First-principles data

When a mercury dopant on a germanium site in argutite (germanium(IV) oxide) (charge 0, spin 1, about D2h symmetry, nucleus: Ge with 6 O at 1.84 to 1.91 Å, 3.49 Å from the atom with the most spin, mean of 4 alike) is calculated with PBEsol on HSE06 geometries, the ⁷³Ge quadrupolar coupling constant is 24.0 MHz and the net spin within the atom's Voronoi cell is 0.002 electrons.